{"formula": "Cd5Hg3S8", "sg": "P3m1, No. 156", "case": "-1% (0001) biaxial strain", "xc": "HSE06 hybrid DFT", "remark": "without LO-TO splitting", "ω_max(Γ) [1/cm]": 298}
{"formula": "Sc2AlGaN4", "sg": "C2/m, No. 12", "xc": "HSE06 hybrid DFT", "calculated E_g [eV]": 2.31}